## near-interface H interstitial in the o-Hf0.5Zr0.5O2(100)/a-SiO2 stack, 4.0 Å into the orthorhombic Hf0.5Zr0.5O2 from interface 2, bonded to 1 O at charge +1, bonded to 2 Hf + 1 Zr at charge -1
HSE06 results
remark: one site in one model; a metastable level; the H stays a proton, with its electrons on the stack's own atoms; this method missed its lab check; includes rebonding
vertical level above valence band of orthorhombic Hf0.5Zr0.5O2 (charge -1 to 0): 0.73 eV
relaxation energy after the vertical transition from charge -1 to 0: 2.22 eV
ΔQ between the relaxed geometries of charge states 0 and -1: 7.8 amu^½ Å

## ZrO2 in the tetragonal P42/nmc phase with 6.25% cerium substitution on the cation sublattice, +1% biaxial strain relative to the polar phase's (111) plane, lowest-energy orientation for this phase, one Zr30Ce2O64 SQS cell
r2SCAN+rVV10 results
remark: not checked against measurements
average high-frequency dielectric constant ε_∞: 5.21

## aqueous protolytic equilibrium [Fe(C3H4N2)(H2O)5]²⁺ ⇄ [Fe(C3H4N2)(OH)(H2O)4]⁺ + H⁺, ligand, in any protonation state: pyrazole
r2SCAN-D4/SMD//B3LYP-D4 with no outer waters and a literature proton hydration energy results
remark: the same calculation in ωB97M-V/SMD missed its lab check; the method's mean absolute error on like measurements is 4.0 log units
ionisation constant pKa at 25 °C: 6.4

## gas-phase dissociative electron attachment e⁻ + TeMe(NHMe) → Te(NHMe)⁻ + CH3
PBE0-D3(BJ)//ωB97X-D3(BJ) results
remark: not checked against measurements
thermochemical reaction threshold ΔE(0 K): 0.59 eV

## Al–O bond cleavage by HCl in the aluminum silicate cluster model Al(OH)2(H2O)-OSi(OH)3 in aqueous solution, 3 additional explicit water molecules, 1 M preassociated etchant, incoming ligand binds to the metal first
PBE0-D3(BJ)/SMD//B3LYP-D4 results
remark: this method missed its lab check; the metal has fewer neighbors than in many solids, so may react far more easily than its film; the metal may hold too few waters; ωB97M-V's barriers on metals are below measured ones; forms with a further bridge, which can be much lower, were left out
Gibbs free energy of activation ΔG‡ at 25 °C for the greatest climb from the reactants or any previously reached minimum: 50.4 kJ/mol
common logarithm of the transition-state theory (TST) rate per bond per second with 1 molar pre-associated etchant at 25 °C: 4.0

## cubic diamond (C), N interstitial (N(i)), charge +1, C2 but nearly C2v symmetry, local vibrational mode: the highest of 3, mainly a stretch of C-N
PBEsol at r2SCAN's lattice results
harmonic frequency ω: 1849 cm-1

## 3-hexyne adsorbed on bare Mo(110), molecularly adsorbed at 0.89 per nm²
vdW-DF2 results
minimum C-Mo distance between adsorbate C and surface Mo: 2.23 Å

## m-Hf0.5Zr0.5O2 (110) slab in vacuum (P21/c, 7 cation layers), alternately stacked hafnium and zirconium planes, uncoated
r2SCAN+rVV10 results
remark: not checked against measurements
effective coordination number in cation layer 1, counted from the surface with the higher vacuum level: 4.4
effective coordination number in cation layer 2, counted from the surface with the higher vacuum level: 6.6
effective coordination number in cation layer 3, counted from the surface with the higher vacuum level: 6.7
effective coordination number in cation layer 4, counted from the surface with the higher vacuum level: 6.7
effective coordination number in cation layer 5, counted from the surface with the higher vacuum level: 6.7
effective coordination number in cation layer 6, counted from the surface with the higher vacuum level: 6.5

## the gas-phase dissociation GeHF2⁻ → GeF2⁻ + H
ωB97M-V//ωB97X-D3(BJ) results
remark: not checked against measurements
D(0 K): 2.88 eV

## CH3CH(ads) → CH3C(ads) + H(ads) on CoSi(100) with mixed Co/Si termination
harmonic transition-state theory on optB88-vdW//rev-vdW-DF2 results
remark: the same calculation in rev-vdW-DF2 missed its lab check on barriers
log10 of the rate constant of the forward reaction in s⁻¹ at 200 °C: 7.2
log10 of the rate constant of the forward reaction in s⁻¹ at 300 °C: 8.3
log10 of the rate constant of the forward reaction in s⁻¹ at 400 °C: 9.1
log10 of the reverse reaction rate per site in s⁻¹ at unit coverages and 300 °C: 9.5

## the gas-phase protolysis PtCl2(CO)2 + CH3OH → Pt(CH3O)Cl(CO)2 + HCl
CCSD(T)//ωB97X-D3(BJ) results
remark: the same calculation in ωB97M-V missed its lab check on activation energies; one step's saddle wasn't found in DFT; its basis overbinds saddles with such heavy atoms, so the barrier is probably too low
TS enthalpy at 298 K relative to separated reactants (singlet pathway, step 1 of 2): 99.1 kJ/mol

## 4H-SiC in P63mc, Mo on C's site, 4H polytype, hexagonal (h) C site, neutral, Mo relaxed off the site, like an interstitial beside a vacancy, 1e20 defects/cm³
r2SCAN + T-matrix and Boltzmann transport results
remark: this method missed its lab check
300 K lattice thermal conductivity k_⊥c: 141 W/(m·K)
phonon thermal conductivity parallel to the c-axis at room temperature: 128 W/(m·K)

## first reaction intermediate formed when HF breaks the Ge-Si bond of Ge(OH)3-SiH3 (a model cluster for SiGe) in water, 3 further explicit waters, etchant at 1 mol/L, associative path; at this point: adduct
B3LYP-D4/C-PCM results
internuclear distance of the scissile Ge–Si bond to the leaving group: 2.392 Å
Ge-F bond length (entering group): 1.969 Å
angle between the newly formed bond and the leaving-group bond: 87 °

## cubic Laves phase Au2Na, cell and coordinates from the r²SCAN meta-GGA
PBEsol + Boltzmann transport with a constant mean free path results
remark: the same calculation in r2SCAN missed its lab check
weak-field ordinary Hall coefficient at 295 K: -1.66 ×10⁻¹⁰ m³/C

## hydroxylated m-ZrO2(-111) with 4.5 bridging OH/nm², reaction [C4H10O3P]H* + MoO2Cl2 → [C4H10O3P]MoO2Cl* + HCl at a full inhibitor layer of butylphosphonic acid (bound by BuPO3H2 + OH* → PC4H10O3* + H2O; 4.5 per nm²), A = 1.33 nm², P = 10 Pa
transition-state theory on HSE06-D3(BJ)//r2SCAN+rVV10 results
remark: not checked against measurements; an unconfirmed saddle; the reference layer relaxed to a lower form; with estimated vibrations
Arrhenius parameter E_a for the rate constant from the adsorbed state at 400 °C: 0.77 eV
log10 of the forward rate constant from the adsorbed state (s⁻¹) at 400 °C: 6.7
lg of the reactive collision probability at the surface at 400 °C: -6.3

## W in Im-3m, no. 229, substrate-free layer, 0.67 nm thick, parallel to the (110) plane, 3 layers of atoms, upper face decorated with ordered fluorine adatoms (7 nm⁻²), J ∥ [1-1-1], T = 300 K
RPBE on rescaled r2SCAN geometries results
remark: not checked against measurements
Sharvin conductance per unit width with E_F shifted by -0.2 eV: 10.6 G₀/nm
Sharvin conductance per unit width with E_F shifted by -0.1 eV: 8.73 G₀/nm
Sharvin conductance per unit width with E_F shifted by +0.1 eV: 8.11 G₀/nm
Sharvin conductance per unit width with E_F shifted by +0.2 eV: 8.94 G₀/nm

## gas-phase ion-pair formation e⁻ + HfCl3(NHtBu) → HfCl3⁻ + NHtBu⁺ (rearranged) + e⁻
B2GP-PLYP-D3(BJ)//ωB97X-D3(BJ) results
remark: not checked against measurements
thermochemical reaction threshold ΔE(0 K): 8.25 eV

## amorphous In-Ga-Zn-O (In:Ga:Zn = 1:2:1), O atom (of a hydroxyl; neighbours Ga at 1.86 Å (which has 5 O), In at 2.14 Å (6 O), In at 2.61 Å (4 O); H at 1.006 Å; 1.01 Å from the defect) at interstitial H (charge -1; as a hydroxyl; nearest metals Ga at 2.3 Å, In at 2.4 Å, Ga at 2.6 Å, Zn at 2.6 Å and In at 2.6 Å)
HSE06 on r2SCAN geometries results
remark: such values missed their lab check; a learned potential made the glass; metals trap two of the electrons, and in HSE06 such forms are almost never as stable as charge +1; includes a lasting rearrangement of the glass
nuclear quadrupole coupling constant C_Q of ¹⁷O: 4.57 MHz
η (EFG): 0.61

## tungsten on the indium site with added hydrogen near the interface of a-Al2O3 on a-In3GaZn2O8, 2.5 Å into the a-In3GaZn2O8 from interface 1
HSE06 results
remark: one site in one model; not checked against measurements
E_b(H) at constant q = +3 (vs. free H atom, E_b > 0 means bound): 2.34 eV

## wurtzite GaN with In on 4.17% of the cation sites, stress-free, one quasi-random Ga46In2N48 cell
LDA results
remark: not checked against measurements
kt²: 1.8 %

## the gas-phase dissociative ionization e⁻ + SiMe3(NCO) → SiMe2(NCO)⁺ + CH3 + 2 e⁻
ωB97M-V//ωB97X-D3(BJ) results
remark: not checked against measurements
thermochemical reaction threshold ΔE(0 K): 10.42 eV

## Mg at the Σ5 (001) twist grain boundary in fcc Rh, A = 0.72 nm² per solute
RPBE results
remark: the same calculation in r2SCAN missed its lab check
lowest segregation energy, referenced to a substitutional site in bulk Rh (negative values favour segregation): -0.44 eV

## polar orthorhombic (Pca21) HfO2 with In on 6.25% of the cation sites and Ta on 6.25% of the cation sites, stress-free, one quasi-random Hf28In2Ta2O64 cell, single domain, axis 1 the long one and 3 along the polarization as counted from fluorite
HSE06 results
remark: not checked against measurements
d33: -1.7 pm/V
d31: -5.5 pm/V
d32: -1.1 pm/V
d15: -4.1 pm/V
d24: 5.5 pm/V
substrate-clamped piezoelectric response d33,f along c: -3.39 pm/V

## OH-terminated amorphous InGaZnO4 (6.9 OH nm⁻²), C atom (in CO2; bonded to 2 O, and to O of the surface) of reacted CO2 (turned into CHO3 (with OH from the slab, on In and Zn)), areal coverage of 0.86 per square nanometer
PBEsol ΔSCF on r2SCAN+rVV10 geometries results
remark: not checked against measurements; one small patch, and a learned potential made the glass; the surface is metastable, as it has a lower form; other products may be lower; less sure, as electrons probably drifted into a level that the hole pulls down
C 1s core-level shift with respect to C bound to 2 O atoms in gaseous CO2: -2.82 eV

## amorphous SiO_x network with stoichiometry x = 1.5 (represented by Si44O66), reaction Si-Si + NH3 → Si-NH2 + H-Si of one molecule with one Si-Si bond, for one 2.33 Å bond taken as typical, between an attacked Si with 3 O and 1 Si nearest neighbours and a leaving Si with 1 O and 3 Si at 104°, 108° and 114° to the bond
r2SCAN+rVV10 results
remark: the glass is a bond-switching model; other bonds change too
ZPVE contribution to the reactant-complex energy (w.r.t. the infinitely separated molecule and glass): 0.15 eV

## Al vacancy on the Lu-terminated (100) surface of C15 Al2Lu, lowest-energy termination, no surface reconstruction
PBEsol + transition-state theory with r2SCAN vibrations results
remark: the same calculation in r2SCAN missed its lab check on pure metals' adatoms; its lowest form is Lu vacancy plus Lu on Al's site; this ideal face wouldn't be stable in equilibrium
log10 defect diff. coeff. (cm²/s) at 300 °C (slower of two orthogonal in-plane axes): -19.6
log₁₀ of the surface diffusion parameter δD_s (cm³/s) for mass transport on a stoichiometric crystal at 100 °C, along the lower-diffusivity of two orthogonal in-plane axes: -43.5
log₁₀ of the surface diffusion parameter δD_s (cm³/s) for mass transport on a stoichiometric crystal at 300 °C, along the lower-diffusivity of two orthogonal in-plane axes: -31.3
log₁₀ of the surface diffusion parameter δD_s (cm³/s) for mass transport on a stoichiometric crystal at 400 °C, along the lower-diffusivity of two orthogonal in-plane axes: -28.0

## one Ag atom on free-standing monolayer 1H-WS2 with two S vacancies, one in each face and as close as they can be
rev-vdW-DF2 on r2SCAN+rVV10 geometries results
remark: the same calculation in r2SCAN+rVV10 missed its lab check
E_bind at the most favourable binding site, free-atom reference, positive when bound: 1.88 eV
penetration transition-state energy vs. free atom: 3.19 eV
ΔE at the most stable site, relative to an adatom on the defect-free sheet: -1.31 eV
energy change from an adatom on the pristine sheet to the transition state for crossing the sheet: 3.77 eV

## near-interfacial V_O defect with one H atom added, a-Al2O3 on a-InGaZn4O7, 6.4 Å into the a-InGaZn4O7 from interface 1
r²SCAN results
remark: one site in one model; a lower structure may be missing; the passivant doesn't stay bonded at the defect; includes a wider rearrangement of the stack; not checked against measurements
binding energy relative to interstitial H 6.9 Å into amorphous InGaZn4O7, bound positive, Fermi level at the amorphous InGaZn4O7 valence band edge: -0.14 eV
E_B, positive when bound, relative to interstitial H 6.9 Å deep in amorphous InGaZn4O7, E_F at the centre of the amorphous InGaZn4O7 gap: -0.14 eV

## Si-terminated R-3m CaSi2(0001) with a flat, clean surface, cut with its top layer 0.95 Å above the next (Si) layer, primitive surface cell
PBEsol + Boltzmann transport results
remark: the same calculation in r2SCAN missed its lab check on pure metals
1 − p, with p the Fuchs specularity parameter (0 for specular reflection): 0.144
Δρ·d per surface, thick-film limit: 4.18 μΩ cm nm
complement of the specularity parameter, 1 - p, before structural relaxation (0 for specular scattering): 0.144
(ρ_film − ρ_0)·t/2 for a thick film with two identical, totally diffuse surfaces: 29.00 μΩ cm nm

## amorphous Al2O3 capacitor with TiN(001) electrodes and 5.2 excess O atoms per nm², O atom (bonded to 5 Ti at 2.06 to 2.27 Å; 0.1 Å from the defect's centre; in the electrode's outer plane) at an N vacancy (in the electrode's outer plane) in a stack
PBEsol ΔSCF on r2SCAN geometries results
remark: atoms' shifts narrowly missed their lab check; one small model of the interface; the stack has a lower, rebuilt form; includes a wider rearrangement of the stack; atoms move off their sites; the shift's zero is unsure by a few tenths of an eV
O 1s binding energy minus its average over sites 3 to 5.5 Å from the metal in amorphous Al2O3 without the defect: -0.14 eV
O 1s core-level shift in the initial-state approximation, referenced to the average over sites 3–5.5 Å from the metal in defect-free a-Al2O3: 1.64 eV
final-state relaxation contribution to the O 1s BE shift relative to the average for atoms 3 to 5.5 Å from the metal in pristine amorphous Al2O3: -1.78 eV

## the gas-phase ion-pair formation e⁻ + BHBr2 → BHBr⁺ + Br⁻ + e⁻
PBE0-D3(BJ)//ωB97X-D3(BJ) results
remark: not checked against measurements
thermochemical reaction threshold ΔE(0 K): 8.71 eV

## In on Ru's site in amorphous Ru50Ta50, mean over sites
r²SCAN results
remark: a learned potential made the glass
net Bader charge of In: -0.06 e
Bader volume of In: 16.3 Å^3
atomic magnetic moment of In: 0.0 μ_B
nearest-neighbor distance of In: 2.66 Å